[the study of a defect (r²SCAN, against HSE06's band edges)] CaMgTi2O6 (space group R3), interstitial fluorine (F_i): defect formation energy E_f (EF at midgap, most favorable chemical potentials) = 2.36 eV, ΔEf of the interstitial (EF at mid-gap, μ of the pure element) = -0.96 eV
[the study of a defect (r²SCAN, against HSE06's band edges)] aluminum monoxycarbide (space group R-3m), interstitial nickel (Ni_i): defect formation energy E_f (EF at midgap, most favorable chemical potentials) = 4.03 eV, ΔEf of the interstitial (EF at mid-gap, μ of the pure element) = 3.00 eV
[the study of a defect (r²SCAN+rVV10, against HSE06's band edges)] Sc2GeTe4 (space group C2/m), substitutional lead impurity at the scandium site (Pb_Sc): defect formation energy E_f (EF at midgap, most favorable chemical potentials) = 0.32 eV, defect formation energy E_f (most stable site, EF at mid-gap, growth conditions favoring the defect) = 0.32 eV
[the study of a defect (r²SCAN+rVV10, against HSE06's band edges, with one trapped carrier's self-interaction removed)] Mg3HgTe4 (space group P-43m), substitutional antimony impurity at the tellurium site (Sb_Te): defect formation energy E_f (EF at midgap, most favorable chemical potentials) = 1.62 eV
[the study of a defect (r²SCAN, against HSE06's band edges)] arsenopyrite iron sulfarsenide, substitutional cobalt impurity at the iron site (Co_Fe): defect formation energy E_f (EF at midgap, most favorable chemical potentials) = 0.40 eV
[the study of a defect (r²SCAN, against HSE06's band edges, with one trapped carrier's self-interaction removed)] bismuth selenite (space group P2_1/c), substitutional arsenic impurity at the selenium site (As_Se): defect formation energy E_f (EF at midgap, most favorable chemical potentials) = 0.53 eV
[the study of a defect (r²SCAN, against HSE06's band edges)] cubic STO, substitutional polonium impurity at the titanium site (Po_Ti): defect formation energy E_f (EF at midgap, most favorable chemical potentials) = 1.42 eV
[the study of a defect (r²SCAN+rVV10, against HSE06's band edges)] Ca2Al2O5 (space group Ima2), N on O's site: defect formation energy E_f (EF at midgap, most favorable chemical potentials) = 1.54 eV
[the study of a defect (r²SCAN, against HSE06's band edges)] Mg8ZnN6 (space group P6_3/mcm), substitutional silicon impurity at the nitrogen site (Si_N): defect formation energy E_f (EF at midgap, most favorable chemical potentials) = 7.43 eV
[the study of a defect (r²SCAN, against HSE06's band edges)] wadsleyite (magnesium orthosilicate) (space group Imma), substitutional arsenic impurity at the silicon site (As_Si): defect formation energy E_f (EF at midgap, most favorable chemical potentials) = 1.23 eV
[the study of a defect (r²SCAN, against HSE06's band edges, with one trapped carrier's self-interaction removed)] Zn3WN4 (space group Pmn21), Cu on Zn's site: defect formation energy E_f (EF at midgap, most favorable chemical potentials) = 2.07 eV, defect formation energy E_f (most stable site, EF at mid-gap, growth conditions favoring the defect) = 2.07 eV
[the study of a defect (r²SCAN, against HSE06's band edges, with one trapped carrier's self-interaction removed)] barium tetratitanate (space group Pmmn), interstitial aluminum (Al_i): defect formation energy E_f (EF at midgap, most favorable chemical potentials) = -2.98 eV, ΔEf of the interstitial (EF at mid-gap, μ of the pure element) = -5.56 eV
[the study of a defect (r²SCAN+rVV10, against HSE06's band edges)] Sb8Se9S3 (space group P-1), interstitial Co: defect formation energy E_f (EF at midgap, most favorable chemical potentials) = 1.41 eV, ΔEf of the interstitial (EF at mid-gap, μ of the pure element) = 0.75 eV
[the study of a defect (r²SCAN+rVV10, against HSE06's band edges)] Cd4BeTe5 (space group I-4), substitutional lithium impurity at the beryllium site (Li_Be): defect formation energy E_f (EF at midgap, most favorable chemical potentials) = 0.10 eV, defect formation energy E_f (most stable site, EF at mid-gap, growth conditions favoring the defect) = 0.10 eV
[the study of a defect (r²SCAN, against HSE06's band edges)] InAl2P3 (space group Cc), interstitial fluorine (F_i): defect formation energy E_f (EF at midgap, most favorable chemical potentials) = 1.79 eV, ΔEf of the interstitial (EF at mid-gap, μ of the pure element) = -2.88 eV
[the study of a defect (r²SCAN, against HSE06's band edges)] monoclinic Cu2SiS3 (space group Cc), substitutional zinc impurity at the silicon site (Zn_Si): defect formation energy E_f (EF at midgap, most favorable chemical potentials) = 0.83 eV